{"compound": "PtSe2", "system": "sheet, two layers, turned 180°, Se over a deeper Se", "method": "PBE+D3(BJ)", "bilayer E_bind per unit area [J/m²]": 0.514}
{"compound": "PbBi2Te4", "system": "sheet, two layers, parallel, Te over Te", "method": "rev-vdW-DF2", "bilayer E_bind per unit area [J/m²]": 0.171}
{"compound": "BiSbSe3", "system": "sheet, two layers, parallel, Se over a deeper Se", "method": "PBE+D3(BJ)", "bilayer E_bind per unit area [J/m²]": 0.403}
{"compound": "InGaSe2", "system": "sheet, two layers, turned 180°, Se over In", "method": "DFT-LDA", "bilayer E_bind per unit area [J/m²]": 0.154}
{"compound": "GaSe", "system": "sheet, two layers, turned 180°, Se over a hollow", "method": "PBEsol+D3(BJ)", "bilayer E_bind per unit area [J/m²]": 0.508}
{"compound": "InTe", "system": "sheet, two layers, turned 180°, Te over Te", "method": "PET-OMAD-S+D3(BJ) (machine-learned potential)", "bilayer E_bind per unit area [J/m²]": 0.301}
{"compound": "CdF2", "system": "sheet, two layers, parallel, F over a deeper F", "method": "PBE+D3(BJ)", "bilayer E_bind per unit area [J/m²]": 0.198}
{"compound": "NiClBr", "system": "sheet, two layers, turned 180°, Cl over Ni", "method": "MACE-MPA-0+D3(BJ) (machine-learned potential)", "bilayer E_bind per unit area [J/m²]": 0.213}
{"compound": "SnO2", "system": "sheet, two layers, parallel, O over O", "method": "SevenNet-l3i5+D3(BJ) (machine-learned potential)", "bilayer E_bind per unit area [J/m²]": 0.149}
{"compound": "GaTe", "system": "sheet, two layers, parallel, Te over Ga", "method": "PET-OMat-S+D3(BJ) (machine-learned potential)", "bilayer E_bind per unit area [J/m²]": 0.295}
{"compound": "GeBi2SeTe3", "system": "sheet, two layers, parallel, Se over Bi", "method": "DFT (PBEsol)", "remark": "doubtful: it includes the strain energy of another functional's geometry", "bilayer E_bind per unit area [J/m²]": 0.172}
{"compound": "InSe", "system": "sheet, two layers, parallel, Se over a hollow", "method": "optB86b-vdW", "bilayer E_bind per unit area [J/m²]": 0.298}
{"compound": "CdCl2", "system": "sheet, two layers, turned 180°, Cl over Cd", "method": "DFT-LDA", "bilayer E_bind per unit area [J/m²]": 0.115}
{"compound": "BiSbSeTe2", "system": "sheet, two layers, parallel, Te over Sb", "method": "r2SCAN+D3(BJ)", "bilayer E_bind per unit area [J/m²]": 0.294}
{"compound": "Y2Te2Se", "system": "sheet, two layers, parallel, Te over Te", "method": "PET-OMAD-S+D3(BJ) (machine-learned potential)", "bilayer E_bind per unit area [J/m²]": 0.435}
{"compound": "Bi2Se3", "system": "sheet, two layers, turned 180°, Se over Bi", "method": "PET-OMat-S+D3(BJ) (machine-learned potential)", "bilayer E_bind per unit area [J/m²]": 0.334}